According to rev-vdW-DF2, CdSnI4 (C2/m) has an average bond length from I to its 3 closest atoms of 3.109 Å.

At the r2SCAN+D3(BJ) level, W2As2IBr (Pm) shows an average bond length from I to its 3 closest atoms of 2.783 Å and an average bond length from Br to its 3 closest atoms of 2.602 Å.